Calculated properties

LiLa2FeO6 in R-3, -1.5% uniaxial strain along [0001]; HSE06 (remark: not the ground state); hole effective mass mh* harmonically averaged over directions: 1.462 m_0; maximum site-projected spin moment: 2.705 Bohr magnetons; strain energy: 1.825 meV/atom; uniaxial tensile stress (negative in compression): -3.509 GPa
MnCrF₅ in C2/c; GGA-PBEsol (remark: doubtful); hole effective mass mh* harmonically averaged over directions: 1.582 m_0
Sr₂Nb₂O₇ in C2/m; r²SCAN; hole effective mass mh* harmonically averaged over directions: 1.981 m_0; G_VRH: 21.93 GPa; VRH Young's modulus: 60.34 GPa; ν_VRH: 0.376; longitudinal acoustic velocity (polycrystalline average): 5.259 km/s
In₇GaSe₄S₄ in P3m1, +0.75% uniaxial strain along [0001]; r2SCAN+D3(BJ); hole effective mass mh* harmonically averaged over directions: 0.354 m_0; strain energy: 0.104 meV/atom; uniaxial tensile stress (negative in compression): 0.237 GPa
Cd₅ZnS₃Se₃ in P3m1, -1.5% biaxial strain in the (10-10) plane; TPSS; hole effective mass mh* harmonically averaged over directions: 0.299 m_0
SnZnSSe in P6₃mc; GGA-PBEsol; hole effective mass mh* harmonically averaged over directions: 0.502 m_0
β-tridymite SiO₂, +0.75% shear strain between [11-20] and [0001]; HSE06 (remark: doubtful); hole effective mass mh* harmonically averaged over directions: 1.410 m_0
double perovskite Sr2AlTaO6 in Fm-3m; WC (remark: doubtful); hole effective mass mh* harmonically averaged over directions: 1.139 m_0
Mg₂Be₄Se₃Te₃ in P3m1; rSCAN; hole effective mass mh* harmonically averaged over directions: 0.470 m_0
Cs₂InBr₅ in P4/mmm; GGA-PBEsol (remark: doubtful); hole effective mass mh* harmonically averaged over directions: 1.117 m_0
Al₄As₃Sb in R3m, -1% uniaxial strain along [0001]; r²SCAN; hole effective mass mh* harmonically averaged over directions: 0.280 m_0; strain energy: 0.990 meV/atom; uniaxial tensile stress (negative in compression): -1.292 GPa
C16H11ClO in P1; LDA; hole effective mass mh* harmonically averaged over directions: 2.733 m_0